Calculated properties

the Hf2N3Na (0001) surface (P-3m1, no. 164) was studied in r2SCAN (remark: may be polar), where its surface energy equals 2.1 J/m².
Within r2SCAN, the O6Tl2W (10-10) surface (P321, no. 150) is found to have a surface energy of 0.8 J/m².
Within r2SCAN+rVV10, the (131) surface of Ca2Pb2MgSnTe6 (C2/m) is found to have a surface energy of 0.4 J/m².
Within r2SCAN, the (203) surface of Y2GaHf3N3 (C2/m) is found to have a surface energy of 1.9 J/m².
Within r2SCAN, the (021) surface of Sr5Sn2P6 (Pbam) is found to have a surface energy of 0.7 J/m².
the H4Li2O6Te (010) surface (C2/c, no. 15) was studied in r2SCAN+rVV10, where its surface energy equals 0.5 J/m².
Within r2SCAN+U, the Ge2MnO6 (211) surface (P4_2/mnm, no. 136) is found to have a surface energy of 1.4 J/m².
Within r2SCAN, the AlInS3 (201) surface (Cc, no. 9) is found to have a surface energy of 0.4 J/m².
Within r2SCAN, the CHf2Si (20-21) surface (P6_3/mmc, no. 194) is found to have a surface energy of 2.1 J/m².
Within r2SCAN, the CoCu3Mg5O9 (100) surface (P-1, no. 2) (remark: may be polar) is found to have a surface energy of 1.4 J/m².
Within r2SCAN, the Mo15N16 (22-1) surface (Cm, no. 8) is found to have a surface energy of 2.4 J/m².
Within r2SCAN, the (311) facet of ZrSe2 (zirconium diselenide) (Fd-3m, no. 227) is found to have a surface energy of 0.7 J/m².
The (10-14) surface of PaTaC2 (R-3m) was studied in r2SCAN, where its surface energy equals 1.7 J/m².
Within r2SCAN, the Ag8Al4Y (101) surface (I4/mmm, no. 139) is found to have a surface energy of 1.1 J/m².
The (10-13) surface of AuHg2 (P63/mmc) was studied in r2SCAN+rVV10 (remark: perhaps lowered by a distortion), where its surface energy equals 0.4 J/m².
Within r2SCAN+rVV10, the PS2SeTl (011) surface (Immm, no. 71) is found to have a surface energy of 0.2 J/m².
The (01-13) surface of Ca2Tl3InN (P3m1) was studied in r2SCAN+rVV10, where its surface energy equals 0.6 J/m².
Within r2SCAN, the As4Ba3Cu6Mg6P8Sr6 (134) surface (C2/m, no. 12) is found to have a surface energy of 0.8 J/m².
Within r2SCAN, the (11-21) surface of Zn2Ga2O5 (P63/mmc) is found to have a surface energy of 1.2 J/m².
the Pt3Ta (001) surface (Pmmn, no. 59) was studied in r2SCAN, where its surface energy equals 2.1 J/m².
Within r2SCAN, the Ir4OsPdTa2 (111) surface (P4/mmm, no. 123) is found to have a surface energy of 3.0 J/m².
The (100) surface of GdScO3 (Pnma) was studied in r2SCAN, where its surface energy equals 1.4 J/m².
Within r2SCAN, the Cd16PdTe16 (110) surface (I-43m, no. 217) is found to have a surface energy of 0.2 J/m².
Within r2SCAN, the (211) surface of TbIr2P (Pnma) is found to have a surface energy of 1.4 J/m².
the LiMgO4V (110) surface (I-4, no. 82) was studied in r2SCAN, where its surface energy equals 0.5 J/m².
Within r2SCAN, the (11-23) surface of Mg2Cu3Ga (R-3m) is found to have a surface energy of 1.4 J/m².
the GeMnPd (101) surface (Ima2, no. 46) was studied in r2SCAN, where its surface energy equals 1.1 J/m².
Within r2SCAN, the IrO6Sr3 (110) surface (P2_1/c, no. 14) is found to have a surface energy of 1.1 J/m².
the Nb2Se4Sr (010) surface (Pbcm, no. 57) was studied in r2SCAN (remark: may be polar), where its surface energy equals 1.0 J/m².
Within r2SCAN, the epsilon-bismuth oxide (120) surface is found to have a surface energy of 0.3 J/m².
Within r2SCAN, the Cd2HgK2Te4 (021) surface (Ibam, no. 72) is found to have a surface energy of 0.2 J/m².
Within r2SCAN+rVV10, the Ga2GeSiTe2 (0001) surface (R3m, no. 160) is found to have a surface energy of 0.1 J/m².